Relaxed structures from a DFT study of these cases:
- a 2-atom Re cluster on hydroxylated α-Al2O3(0001), with 15.3 bridging OH per nm²
- a single Re adatom on hydroxylated α-Al2O3(0001), with 15.3 bridging OH per nm²
- a 3-atom Re cluster on hydroxylated α-Al2O3(0001), with 15.3 bridging OH per nm²
- a 4-atom Re cluster on hydroxylated α-Al2O3(0001), with 15.3 bridging OH per nm²
- a 5-atom Re cluster on hydroxylated α-Al2O3(0001), with 15.3 bridging OH per nm²
- a 6-atom Re cluster on hydroxylated α-Al2O3(0001), with 15.3 bridging OH per nm²

They can include metastable forms and reference structures, such as a clean host or a free molecule. Learned potentials proposed many of the starting structures, and made any amorphous part.

A slab (Al49H21O84Re2), relaxed in r2SCAN+rVV10 with the first 35 atoms held:
156
Lattice="12.5758 0 0 -6.2879 10.891 0 0 0 26" pbc="T T F"
Al 0.001 0 2
Al 8.085 1.556 2
Al 3.594 3.112 2
Al -0.897 4.668 2
Al 7.187 6.224 2
Al 2.696 7.78 2
Al -1.796 9.336 2
O 11.002 0.59 2.137
O 1.299 1.069 2.137
O 3.871 1.453 2.137
O 6.511 2.146 2.137
O 9.383 2.625 2.137
O -0.621 3.009 2.137
O 2.019 3.702 2.137
O 4.892 4.181 2.137
O 7.464 4.565 2.137
O -2.472 5.258 2.137
O 0.401 5.737 2.137
O 2.972 6.121 2.137
O 5.612 6.814 2.137
O -4.091 7.293 2.137
O -1.519 7.677 2.137
O 1.121 8.369 2.137
O 3.994 8.848 2.137
O 6.565 9.233 2.137
O -3.37 9.925 2.137
O -0.498 10.404 2.137
O 2.074 10.788 2.137
Al 5.39 1.038 3.002
Al 0.899 2.594 3.002
Al 8.984 4.149 3.002
Al 4.492 5.705 3.002
Al 0.001 7.261 3.002
Al -4.49 8.817 3.002
Al 3.594 10.373 3.002
Al 2.695 0.518 3.281
Al 10.783 2.075 3.279
Al 6.288 3.633 3.278
Al 1.796 5.187 3.28
Al -2.694 6.743 3.281
Al 5.391 8.299 3.28
Al 0.898 9.852 3.28
O 4.277 0.067 4.284
O 6.788 0.562 4.282
O 9.6 0.932 4.277
O -0.215 1.621 4.28
O 2.298 2.114 4.277
O 5.109 2.488 4.283
O 7.867 3.176 4.28
O 10.38 3.669 4.278
O 0.614 4.043 4.278
O 3.375 4.734 4.277
O 5.89 5.226 4.277
O 8.697 5.598 4.28
O -1.114 6.29 4.28
O 1.397 6.783 4.278
O 4.207 7.157 4.278
O 6.971 7.845 4.28
O -3.092 8.337 4.28
O -0.283 8.714 4.28
O 2.479 9.402 4.28
O 4.992 9.894 4.278
O -4.772 10.266 4.279
Al 8.091 1.556 5.132
Al 3.59 3.112 5.146
Al -0.896 4.667 5.153
Al 7.185 6.224 5.153
Al 2.693 7.779 5.152
Al -1.796 9.333 5.157
Al -6.283 10.888 5.154
Al 5.386 1.038 5.615
Al 0.894 2.592 5.613
Al 8.985 4.154 5.607
Al 4.485 5.715 5.607
Al -0.005 7.26 5.614
Al -4.492 8.814 5.616
Al 3.6 10.368 5.609
O 8.355 0.115 6.451
O 11.188 0.478 6.464
O 1.116 0.962 6.465
O 3.872 1.679 6.468
O 6.697 2.04 6.492
O 9.194 2.517 6.466
O -0.625 3.232 6.463
O 2.202 3.588 6.463
O 4.694 4.078 6.45
O 7.457 4.771 6.463
O -2.284 5.147 6.46
O 0.216 5.629 6.463
O 2.966 6.345 6.46
O 5.8 6.7 6.461
O 8.3 7.177 6.466
O -1.52 7.902 6.468
O 1.303 8.257 6.468
O 3.808 8.74 6.464
O 6.564 9.455 6.462
O -3.183 9.813 6.469
O -0.68 10.304 6.472
Al 2.696 0.515 7.397
Al 10.797 2.072 7.4
Al 6.254 3.649 7.356
Al 1.796 5.184 7.392
Al -2.691 6.737 7.404
Al 5.394 8.294 7.392
Al 0.895 9.844 7.388
Al 12.557 0.018 7.726
Al 8.095 1.536 7.677
Al 3.564 3.126 7.716
Al -0.917 4.688 7.724
Al 7.171 6.245 7.731
Al 2.674 7.797 7.724
Al -1.821 9.351 7.734
O 8.71 5.747 8.548
O 6.972 0.476 8.646
O 9.617 1.097 8.557
O -0.419 1.542 8.623
O 2.451 1.998 8.612
O 5.122 2.686 8.588
O 7.747 3.112 8.636
O 10.508 3.563 8.583
H 8.494 3.756 8.564
O 0.622 4.208 8.564
O 3.172 4.651 8.617
O 6.04 5.106 8.58
H 3.918 5.275 8.638
O -1.317 6.205 8.627
O 1.544 6.668 8.604
O 4.214 7.32 8.565
O 6.76 7.762 8.626
O -2.95 8.218 8.604
O -0.273 8.902 8.578
O 2.273 9.327 8.618
O 5.136 9.778 8.602
H 3.038 9.927 8.644
O -4.768 10.434 8.57
O -2.224 10.873 8.633
H 4.812 0.598 8.691
H 0.33 2.16 8.661
H -0.563 6.817 8.663
H 7.514 8.374 8.664
H 7.4 0.12 9.434
H 5.499 9.509 9.45
H 9.745 1.31 9.485
H 2.831 1.729 9.452
H 5.167 3.068 9.48
H -1.81 3.336 9.48
H 0.787 4.432 9.479
H 6.285 4.905 9.496
H 8.852 5.81 9.498
H 1.908 6.397 9.45
H 4.389 7.549 9.478
H -2.627 7.931 9.461
H -0.125 9.156 9.489
H -4.602 10.678 9.48
Re 7.389 2.824 10.705
Re 8.115 4.251 12.078

A slab (Al49H21O84Re2), relaxed in r2SCAN+rVV10 with the first 35 atoms held:
156
Lattice="12.5758 0 0 -6.2879 10.891 0 0 0 26" pbc="T T F"
Al 0.001 0 2
Al 8.085 1.556 2
Al 3.594 3.112 2
Al -0.897 4.668 2
Al 7.187 6.224 2
Al 2.696 7.78 2
Al -1.796 9.336 2
O 11.002 0.59 2.137
O 1.299 1.069 2.137
O 3.871 1.453 2.137
O 6.511 2.146 2.137
O 9.383 2.625 2.137
O -0.621 3.009 2.137
O 2.019 3.702 2.137
O 4.892 4.181 2.137
O 7.464 4.565 2.137
O -2.472 5.258 2.137
O 0.401 5.737 2.137
O 2.972 6.121 2.137
O 5.612 6.814 2.137
O -4.091 7.293 2.137
O -1.519 7.677 2.137
O 1.121 8.369 2.137
O 3.994 8.848 2.137
O 6.565 9.233 2.137
O -3.37 9.925 2.137
O -0.498 10.404 2.137
O 2.074 10.788 2.137
Al 5.39 1.038 3.002
Al 0.899 2.594 3.002
Al 8.984 4.149 3.002
Al 4.492 5.705 3.002
Al 0.001 7.261 3.002
Al -4.49 8.817 3.002
Al 3.594 10.373 3.002
Al 2.696 0.52 3.281
Al 10.781 2.075 3.28
Al 6.289 3.629 3.28
Al 1.797 5.186 3.281
Al -2.692 6.743 3.278
Al 5.389 8.3 3.278
Al 0.898 9.854 3.279
O 4.276 0.067 4.279
O 6.787 0.56 4.277
O 9.597 0.933 4.278
O -0.215 1.621 4.281
O 2.297 2.114 4.28
O 5.107 2.491 4.28
O 7.869 3.178 4.28
O 10.382 3.67 4.278
O 0.617 4.043 4.279
O 3.379 4.734 4.284
O 5.89 5.231 4.281
O 8.701 5.599 4.276
O -1.113 6.288 4.28
O 1.399 6.781 4.277
O 4.211 7.156 4.283
O 6.968 7.844 4.28
O -3.094 8.337 4.278
O -0.284 8.711 4.278
O 2.477 9.402 4.277
O 4.992 9.894 4.278
O -4.777 10.265 4.279
Al 7.192 6.223 5.132
Al 2.691 7.78 5.145
Al 0 0 5.155
Al 8.083 1.555 5.153
Al 3.594 3.11 5.157
Al -0.893 4.665 5.154
Al -1.794 9.335 5.153
Al 5.386 1.036 5.613
Al 0.898 2.591 5.616
Al 8.989 4.145 5.609
Al 4.487 5.706 5.615
Al -0.005 7.259 5.613
Al -4.487 8.82 5.607
Al 3.587 10.382 5.607
O 8.357 0.121 6.461
O 11.19 0.476 6.464
O 1.113 0.955 6.468
O 3.871 1.679 6.467
O 6.693 2.033 6.467
O 9.197 2.517 6.464
O -0.622 3.231 6.463
O 2.206 3.59 6.469
O 4.71 4.081 6.472
O 7.455 4.781 6.451
O -2.287 5.145 6.465
O 0.218 5.63 6.465
O 2.974 6.347 6.469
O 5.796 6.708 6.494
O 8.295 7.182 6.463
O -1.524 7.899 6.463
O 1.303 8.255 6.463
O 3.797 8.746 6.45
O 6.562 9.44 6.466
O -3.182 9.817 6.456
O -0.683 10.297 6.463
Al 2.701 0.515 7.399
Al 10.784 2.071 7.394
Al 6.284 3.619 7.388
Al 1.798 5.183 7.399
Al -2.678 6.74 7.405
Al 5.357 8.318 7.357
Al 0.897 9.851 7.393
Al -0.014 0.022 7.733
Al 8.064 1.573 7.725
Al 3.569 3.129 7.733
Al -0.917 4.686 7.727
Al 7.197 6.202 7.676
Al 2.665 7.794 7.714
Al -1.816 9.353 7.725
O 6.934 0.444 8.605
O 9.604 1.097 8.567
O -0.425 1.54 8.627
O 2.441 1.994 8.603
O 5.116 2.677 8.577
O 7.662 3.103 8.618
O -2.05 3.555 8.602
H 8.426 3.705 8.645
O 0.622 4.211 8.571
O 3.166 4.649 8.633
O 6.071 5.143 8.646
O 8.718 5.764 8.558
O -1.32 6.207 8.624
O 1.554 6.666 8.612
O 4.223 7.36 8.596
O 6.846 7.778 8.632
O -2.977 8.234 8.569
H 7.604 8.41 8.567
O -0.277 8.875 8.563
O 2.275 9.318 8.617
O 5.147 9.772 8.586
H 3.019 9.944 8.638
O -4.761 10.416 8.551
O -2.218 10.872 8.626
H 4.826 0.592 8.663
H 0.328 2.155 8.664
H 3.915 5.263 8.697
H -0.576 6.831 8.669
H 6.507 4.793 9.433
H 7.299 0.171 9.45
H 9.776 1.329 9.479
H 2.776 1.713 9.457
H 5.268 2.929 9.488
H -1.688 3.289 9.451
H 0.786 4.458 9.481
H 8.845 5.974 9.487
H 1.933 6.399 9.453
H 4.229 7.765 9.476
H -2.795 8.048 9.495
H -0.12 9.096 9.481
H 5.406 9.544 9.493
H -4.58 10.505 9.489
Re 6.499 7.419 10.692
Re 7.721 8.387 12.11

A slab (Al49H21O84Re2), relaxed in r2SCAN+rVV10 with the first 35 atoms held:
156
Lattice="12.5758 0 0 -6.2879 10.891 0 0 0 26" pbc="T T F"
Al 0.001 0 2
Al 8.085 1.556 2
Al 3.594 3.112 2
Al -0.897 4.668 2
Al 7.187 6.224 2
Al 2.696 7.78 2
Al -1.796 9.336 2
O 11.002 0.59 2.137
O 1.299 1.069 2.137
O 3.871 1.453 2.137
O 6.511 2.146 2.137
O 9.383 2.625 2.137
O -0.621 3.009 2.137
O 2.019 3.702 2.137
O 4.892 4.181 2.137
O 7.464 4.565 2.137
O -2.472 5.258 2.137
O 0.401 5.737 2.137
O 2.972 6.121 2.137
O 5.612 6.814 2.137
O -4.091 7.293 2.137
O -1.519 7.677 2.137
O 1.121 8.369 2.137
O 3.994 8.848 2.137
O 6.565 9.233 2.137
O -3.37 9.925 2.137
O -0.498 10.404 2.137
O 2.074 10.788 2.137
Al 5.39 1.038 3.002
Al 0.899 2.594 3.002
Al 8.984 4.149 3.002
Al 4.492 5.705 3.002
Al 0.001 7.261 3.002
Al -4.49 8.817 3.002
Al 3.594 10.373 3.002
Al 2.697 0.517 3.281
Al 10.781 2.076 3.28
Al 6.289 3.631 3.28
Al 1.796 5.188 3.28
Al -2.692 6.744 3.283
Al 5.39 8.298 3.281
Al 0.898 9.854 3.282
O 4.278 0.065 4.283
O 6.79 0.562 4.28
O 9.6 0.936 4.278
O -0.215 1.619 4.28
O 2.297 2.114 4.275
O 5.108 2.489 4.281
O 7.87 3.18 4.281
O 10.382 3.669 4.278
O 0.614 4.043 4.279
O 3.375 4.734 4.277
O 5.891 5.228 4.278
O 8.697 5.598 4.282
O -1.113 6.288 4.28
O 1.4 6.782 4.279
O 4.205 7.156 4.281
O 6.97 7.845 4.283
O -3.09 8.337 4.279
O -0.282 8.713 4.28
O 2.48 9.404 4.278
O 4.993 9.895 4.277
O -4.773 10.266 4.279
Al 8.087 1.559 5.144
Al 3.59 3.11 5.143
Al -6.284 10.889 5.148
Al -0.898 4.668 5.157
Al 7.187 6.224 5.153
Al 2.689 7.785 5.155
Al -1.791 9.333 5.164
Al 5.393 1.035 5.62
Al 0.897 2.59 5.606
Al 8.985 4.153 5.61
Al 4.486 5.713 5.602
Al 0.001 7.262 5.616
Al -4.484 8.811 5.614
Al 3.596 10.374 5.607
O 4.694 4.079 6.448
O 8.368 0.12 6.455
O 11.185 0.478 6.471
O 1.12 0.958 6.465
O 3.861 1.673 6.46
O 6.711 2.047 6.472
O 9.198 2.525 6.477
O -0.617 3.222 6.461
O 2.199 3.582 6.467
O 7.454 4.779 6.478
O -2.282 5.136 6.465
O 0.214 5.628 6.471
O 2.969 6.337 6.467
O 5.796 6.701 6.467
O 8.306 7.177 6.465
O -1.513 7.893 6.468
O 1.31 8.253 6.471
O 3.809 8.742 6.457
O 6.562 9.457 6.462
O -3.178 9.799 6.468
O -0.678 10.301 6.472
Al 2.705 0.494 7.381
Al 10.799 2.085 7.401
Al 6.25 3.639 7.36
Al 1.798 5.192 7.385
Al -2.673 6.733 7.398
Al 5.388 8.309 7.382
Al 0.915 9.866 7.408
Al 12.564 0.002 7.716
Al 8.109 1.541 7.702
Al 3.569 3.107 7.709
Al -0.896 4.654 7.738
Al 7.178 6.26 7.726
Al 2.699 7.77 7.728
Al -1.784 9.341 7.75
O 5.124 2.691 8.539
H 8.482 3.795 8.499
O 6.956 0.491 8.583
O 9.627 1.244 8.637
O -0.401 1.521 8.618
H 0.43 2.011 8.615
O 2.412 2.019 8.629
O 7.742 3.153 8.627
O -2.039 3.562 8.592
O 0.653 4.337 8.612
O 3.166 4.635 8.609
H 4.014 5.093 8.641
O 5.992 5.162 8.606
O 8.709 5.755 8.556
O -1.325 6.173 8.626
O 1.51 6.711 8.606
O 4.239 7.452 8.616
O 6.769 7.793 8.599
O -2.921 8.212 8.609
H 7.525 8.402 8.64
O -0.242 9.018 8.633
O 2.289 9.3 8.602
H 3.137 9.757 8.642
O 5.081 9.835 8.599
O -4.764 10.426 8.558
O -2.227 10.886 8.608
H 4.824 0.594 8.665
H -0.492 6.656 8.663
H 10.004 0.443 9.007
H 4.655 6.661 8.963
H 0.174 8.231 8.99
H 1.056 3.588 9.051
H 5.343 9.449 9.441
H 7.148 0.196 9.477
H 2.808 1.74 9.462
H 5.266 2.819 9.506
H -1.79 3.244 9.464
H 6.265 4.889 9.501
H 8.863 5.883 9.494
H 1.785 6.355 9.457
H -2.59 7.955 9.473
H -4.586 10.612 9.48
Re 7.686 2.988 10.766
Re 5.907 3.042 11.892

A slab (Al49H21O84Re2), relaxed in r2SCAN+rVV10 with the first 35 atoms held:
156
Lattice="12.5758 0 0 -6.2879 10.891 0 0 0 26" pbc="T T F"
Al 0.001 0 2
Al 8.085 1.556 2
Al 3.594 3.112 2
Al -0.897 4.668 2
Al 7.187 6.224 2
Al 2.696 7.78 2
Al -1.796 9.336 2
O 11.002 0.59 2.137
O 1.299 1.069 2.137
O 3.871 1.453 2.137
O 6.511 2.146 2.137
O 9.383 2.625 2.137
O -0.621 3.009 2.137
O 2.019 3.702 2.137
O 4.892 4.181 2.137
O 7.464 4.565 2.137
O -2.472 5.258 2.137
O 0.401 5.737 2.137
O 2.972 6.121 2.137
O 5.612 6.814 2.137
O -4.091 7.293 2.137
O -1.519 7.677 2.137
O 1.121 8.369 2.137
O 3.994 8.848 2.137
O 6.565 9.233 2.137
O -3.37 9.925 2.137
O -0.498 10.404 2.137
O 2.074 10.788 2.137
Al 5.39 1.038 3.002
Al 0.899 2.594 3.002
Al 8.984 4.149 3.002
Al 4.492 5.705 3.002
Al 0.001 7.261 3.002
Al -4.49 8.817 3.002
Al 3.594 10.373 3.002
Al 2.695 0.52 3.282
Al 10.78 2.076 3.282
Al 6.289 3.631 3.282
Al 1.797 5.184 3.281
Al -2.695 6.742 3.282
Al 5.393 8.299 3.28
Al 0.897 9.856 3.279
O 4.276 0.066 4.28
O 6.79 0.557 4.279
O 9.597 0.932 4.279
O -0.215 1.622 4.281
O 2.297 2.116 4.277
O 5.105 2.489 4.278
O 7.869 3.177 4.28
O 10.382 3.67 4.281
O 0.613 4.048 4.281
O 3.376 4.734 4.281
O 5.889 5.227 4.277
O 8.7 5.599 4.28
O -1.114 6.289 4.284
O 1.396 6.784 4.28
O 4.207 7.156 4.275
O 6.971 7.845 4.279
O -3.091 8.336 4.278
O -0.284 8.71 4.284
O 2.479 9.401 4.277
O 4.994 9.896 4.277
O -4.772 10.267 4.278
Al 2.698 7.779 5.129
Al 0.008 -0.001 5.155
Al 8.084 1.558 5.154
Al 3.593 3.11 5.156
Al -0.9 4.665 5.157
Al 7.188 6.221 5.154
Al -1.802 9.335 5.154
Al 5.383 1.043 5.612
Al 0.896 2.59 5.615
Al 8.977 4.148 5.619
Al 4.494 5.702 5.611
Al -0.008 7.263 5.608
Al -4.491 8.815 5.615
Al 3.603 10.38 5.602
O 8.366 0.114 6.463
O 11.191 0.48 6.463
O 1.119 0.961 6.466
O 3.868 1.677 6.466
O 6.695 2.031 6.464
O 9.196 2.514 6.469
O -0.62 3.235 6.469
O 2.197 3.59 6.467
O 4.701 4.074 6.465
O 7.453 4.784 6.461
O -2.287 5.144 6.477
O 0.209 5.644 6.48
O 2.963 6.345 6.456
O 5.795 6.705 6.461
O 8.296 7.183 6.464
O -1.52 7.891 6.479
O 1.319 8.274 6.471
O 3.82 8.745 6.456
O 6.569 9.458 6.463
O -3.18 9.808 6.466
O -0.687 10.291 6.458
Al 2.707 0.513 7.399
Al 10.783 2.065 7.396
Al 6.284 3.626 7.398
Al 1.789 5.176 7.386
Al -2.715 6.732 7.403
Al 5.418 8.301 7.403
Al 0.888 9.874 7.351
Al -0.008 0.021 7.728
Al 8.061 1.578 7.733
Al 3.566 3.142 7.732
Al -0.927 4.672 7.735
Al 7.147 6.239 7.727
Al 2.745 7.791 7.67
Al -1.805 9.339 7.73
H 0.726 7.26 8.484
O 4.236 7.317 8.545
H 3.108 10.006 8.537
O 6.917 0.428 8.564
O 9.601 1.079 8.566
O -0.421 1.536 8.627
O 2.444 2.002 8.605
O 5.102 2.661 8.574
O 7.65 3.09 8.63
O 10.519 3.53 8.601
O 0.617 4.251 8.584
O 3.144 4.682 8.608
O 6.014 5.111 8.596
O 8.673 5.754 8.561
O 1.544 6.735 8.612
O 6.77 7.768 8.619
O -2.946 8.224 8.6
H 7.522 8.382 8.649
O -0.229 8.836 8.566
O 2.366 9.364 8.622
O 5.13 9.788 8.581
O -4.759 10.434 8.57
O -2.203 10.861 8.623
H 4.829 0.594 8.651
H 0.33 2.152 8.67
H 8.397 3.712 8.662
H 3.896 5.296 8.666
O -1.419 6.137 8.668
H -0.831 6.762 9.094
H 7.099 0.196 9.486
H 9.767 1.294 9.485
H 2.788 1.752 9.465
H 5.275 2.891 9.487
H -1.707 3.279 9.459
H 0.785 4.523 9.491
H 6.345 4.871 9.464
H 8.877 5.935 9.477
H 4.301 7.478 9.494
H -2.713 8.026 9.509
H -0.028 9.073 9.495
H 5.37 9.54 9.478
H -4.603 10.662 9.486
Re 2.148 9.056 10.842
Re 1.822 6.97 10.909

A slab (Al49H21O84Re2), relaxed in r2SCAN+rVV10 with the first 35 atoms held:
156
Lattice="12.5758 0 0 -6.2879 10.891 0 0 0 26" pbc="T T F"
Al 0.001 0 2
Al 8.085 1.556 2
Al 3.594 3.112 2
Al -0.897 4.668 2
Al 7.187 6.224 2
Al 2.696 7.78 2
Al -1.796 9.336 2
O 11.002 0.59 2.137
O 1.299 1.069 2.137
O 3.871 1.453 2.137
O 6.511 2.146 2.137
O 9.383 2.625 2.137
O -0.621 3.009 2.137
O 2.019 3.702 2.137
O 4.892 4.181 2.137
O 7.464 4.565 2.137
O -2.472 5.258 2.137
O 0.401 5.737 2.137
O 2.972 6.121 2.137
O 5.612 6.814 2.137
O -4.091 7.293 2.137
O -1.519 7.677 2.137
O 1.121 8.369 2.137
O 3.994 8.848 2.137
O 6.565 9.233 2.137
O -3.37 9.925 2.137
O -0.498 10.404 2.137
O 2.074 10.788 2.137
Al 5.39 1.038 3.002
Al 0.899 2.594 3.002
Al 8.984 4.149 3.002
Al 4.492 5.705 3.002
Al 0.001 7.261 3.002
Al -4.49 8.817 3.002
Al 3.594 10.373 3.002
Al 2.696 0.52 3.283
Al 10.781 2.075 3.281
Al 6.288 3.629 3.281
Al 1.797 5.186 3.283
Al -2.691 6.743 3.28
Al 5.389 8.3 3.279
Al 0.898 9.854 3.281
O 4.275 0.066 4.28
O 6.787 0.56 4.277
O 9.596 0.934 4.278
O -0.215 1.621 4.28
O 2.298 2.114 4.28
O 5.105 2.491 4.28
O 7.869 3.179 4.281
O 10.382 3.67 4.278
O 0.617 4.044 4.279
O 3.379 4.734 4.284
O 5.891 5.23 4.282
O 8.702 5.601 4.278
O -1.114 6.288 4.281
O 1.4 6.781 4.277
O 4.211 7.156 4.284
O 6.969 7.843 4.28
O -3.094 8.337 4.279
O -0.284 8.711 4.278
O 2.477 9.402 4.277
O 4.992 9.894 4.277
O -4.777 10.265 4.28
Al 7.192 6.223 5.133
Al 2.691 7.779 5.148
Al -0.001 0 5.153
Al 8.082 1.555 5.153
Al 3.594 3.11 5.158
Al -0.893 4.665 5.154
Al -1.794 9.335 5.153
Al 5.384 1.037 5.615
Al 0.898 2.59 5.617
Al 8.989 4.144 5.61
Al 4.488 5.706 5.616
Al -0.004 7.259 5.614
Al -4.489 8.821 5.608
Al 3.586 10.383 5.607
O 8.356 0.122 6.461
O 11.189 0.477 6.46
O 1.113 0.953 6.467
O 3.87 1.678 6.469
O 6.692 2.034 6.468
O 9.198 2.517 6.465
O -0.622 3.231 6.463
O 2.206 3.589 6.47
O 4.71 4.081 6.474
O 7.457 4.782 6.454
O -2.287 5.146 6.466
O 0.218 5.629 6.466
O 2.974 6.346 6.469
O 5.801 6.709 6.492
O 8.297 7.185 6.468
O -1.522 7.899 6.463
O 1.303 8.255 6.464
O 3.795 8.746 6.45
O 6.558 9.437 6.462
O -3.183 9.815 6.462
O -0.682 10.297 6.464
Al 2.698 0.514 7.407
Al 10.783 2.071 7.393
Al 6.285 3.621 7.39
Al 1.799 5.182 7.398
Al -2.676 6.74 7.4
Al 5.352 8.317 7.355
Al 0.899 9.852 7.392
Al 12.559 0.021 7.73
Al 8.063 1.574 7.725
Al 3.569 3.127 7.735
Al -0.917 4.685 7.727
Al 7.197 6.204 7.679
Al 2.666 7.795 7.72
Al -1.814 9.356 7.725
O -4.766 10.414 8.547
O 6.933 0.446 8.604
O 9.604 1.097 8.566
O -0.427 1.538 8.626
O 2.437 1.995 8.603
O 5.116 2.676 8.578
O 7.662 3.103 8.62
O -2.051 3.556 8.603
H 8.425 3.705 8.648
O 0.622 4.21 8.57
O 3.167 4.65 8.633
O 6.07 5.145 8.642
O 8.718 5.765 8.56
O -1.317 6.208 8.624
O 1.552 6.667 8.613
O 4.227 7.349 8.581
O 6.858 7.784 8.644
O -2.964 8.232 8.584
H 7.599 8.433 8.554
O -0.276 8.876 8.565
O 2.274 9.32 8.618
O 5.139 9.773 8.576
H 3.02 9.942 8.639
O -2.216 10.873 8.628
H 4.825 0.594 8.663
H 0.328 2.147 8.665
H 3.915 5.267 8.687
H -0.569 6.827 8.662
H 6.482 4.801 9.442
H 7.295 0.174 9.451
H 9.78 1.323 9.479
H 2.75 1.707 9.463
H 5.268 2.919 9.491
H -1.69 3.287 9.451
H 0.791 4.447 9.482
H 8.856 5.98 9.486
H 1.925 6.399 9.456
H 4.303 7.698 9.485
H -2.705 8.004 9.48
H -0.11 9.099 9.48
H 5.375 9.578 9.496
H -4.642 10.466 9.502
Re 6.544 7.556 10.72
Re 7.125 9.101 12.034

A slab (Al49H21O84Re2), relaxed in r2SCAN+rVV10 with the first 35 atoms held:
156
Lattice="12.5758 0 0 -6.2879 10.891 0 0 0 26" pbc="T T F"
Al 0.001 0 2
Al 8.085 1.556 2
Al 3.594 3.112 2
Al -0.897 4.668 2
Al 7.187 6.224 2
Al 2.696 7.78 2
Al -1.796 9.336 2
O 11.002 0.59 2.137
O 1.299 1.069 2.137
O 3.871 1.453 2.137
O 6.511 2.146 2.137
O 9.383 2.625 2.137
O -0.621 3.009 2.137
O 2.019 3.702 2.137
O 4.892 4.181 2.137
O 7.464 4.565 2.137
O -2.472 5.258 2.137
O 0.401 5.737 2.137
O 2.972 6.121 2.137
O 5.612 6.814 2.137
O -4.091 7.293 2.137
O -1.519 7.677 2.137
O 1.121 8.369 2.137
O 3.994 8.848 2.137
O 6.565 9.233 2.137
O -3.37 9.925 2.137
O -0.498 10.404 2.137
O 2.074 10.788 2.137
Al 5.39 1.038 3.002
Al 0.899 2.594 3.002
Al 8.984 4.149 3.002
Al 4.492 5.705 3.002
Al 0.001 7.261 3.002
Al -4.49 8.817 3.002
Al 3.594 10.373 3.002
Al 2.695 0.518 3.283
Al 10.783 2.075 3.28
Al 6.288 3.633 3.279
Al 1.796 5.188 3.281
Al -2.694 6.743 3.283
Al 5.391 8.299 3.282
Al 0.898 9.852 3.282
O 4.278 0.066 4.284
O 6.789 0.563 4.282
O 9.6 0.933 4.278
O -0.215 1.62 4.281
O 2.298 2.114 4.277
O 5.109 2.489 4.284
O 7.867 3.175 4.279
O 10.38 3.669 4.279
O 0.614 4.044 4.278
O 3.375 4.734 4.277
O 5.89 5.226 4.276
O 8.697 5.598 4.28
O -1.114 6.289 4.28
O 1.398 6.784 4.277
O 4.206 7.157 4.278
O 6.971 7.844 4.28
O -3.092 8.337 4.281
O -0.284 8.714 4.281
O 2.479 9.402 4.281
O 4.993 9.894 4.279
O -4.773 10.267 4.279
Al 8.09 1.556 5.133
Al 3.589 3.112 5.147
Al -0.896 4.667 5.153
Al 7.185 6.224 5.154
Al 2.693 7.779 5.153
Al -1.796 9.333 5.159
Al -6.282 10.888 5.155
Al 5.386 1.038 5.617
Al 0.894 2.592 5.614
Al 8.986 4.154 5.607
Al 4.484 5.716 5.607
Al -0.005 7.261 5.615
Al -4.491 8.813 5.618
Al 3.599 10.368 5.611
O 4.692 4.079 6.45
O 8.356 0.115 6.455
O 11.187 0.478 6.466
O 1.116 0.962 6.467
O 3.872 1.678 6.47
O 6.699 2.042 6.492
O 9.195 2.518 6.469
O -0.624 3.231 6.464
O 2.201 3.587 6.465
O 7.455 4.769 6.462
O -2.284 5.147 6.46
O 0.216 5.63 6.464
O 2.967 6.345 6.462
O 5.799 6.7 6.461
O 8.299 7.177 6.468
O -1.519 7.902 6.47
O 1.303 8.258 6.468
O 3.808 8.741 6.465
O 6.565 9.454 6.463
O -3.184 9.812 6.47
O -0.68 10.304 6.475
Al 2.697 0.515 7.398
Al 10.798 2.072 7.4
Al 6.249 3.65 7.352
Al 1.797 5.184 7.391
Al -2.691 6.737 7.407
Al 5.394 8.294 7.392
Al 0.895 9.844 7.392
Al 12.557 0.018 7.728
Al 8.095 1.535 7.68
Al 3.564 3.127 7.72
Al -0.915 4.689 7.724
Al 7.171 6.245 7.731
Al 2.674 7.798 7.726
Al -1.821 9.35 7.737
H 8.502 3.765 8.541
O 8.71 5.748 8.544
O 6.965 0.477 8.639
O 9.616 1.097 8.561
O -0.42 1.542 8.624
O 2.451 2 8.613
O 5.126 2.684 8.583
O 7.76 3.119 8.645
O 10.509 3.565 8.582
O 0.623 4.207 8.564
O 3.172 4.652 8.618
O 6.037 5.106 8.576
H 3.918 5.276 8.637
O -1.317 6.205 8.627
O 1.544 6.669 8.605
O 4.214 7.32 8.566
O 6.759 7.761 8.626
O -2.954 8.219 8.602
O -0.273 8.898 8.577
O 2.272 9.326 8.62
O 5.136 9.779 8.603
H 3.034 9.929 8.649
O -4.767 10.434 8.57
O -2.222 10.874 8.633
H 4.816 0.598 8.684
H 0.328 2.161 8.662
H -0.564 6.818 8.662
H 7.516 8.37 8.664
H 7.367 0.144 9.449
H 9.755 1.314 9.487
H 2.823 1.731 9.457
H 5.196 3.039 9.483
H -1.819 3.345 9.483
H 0.788 4.43 9.48
H 6.27 4.905 9.495
H 8.841 5.767 9.501
H 1.905 6.398 9.452
H 4.392 7.546 9.479
H -2.65 7.928 9.465
H -0.116 9.131 9.492
H 5.495 9.511 9.452
H -4.597 10.667 9.482
Re 7.484 2.933 10.727
Re 8.174 4.46 12.01
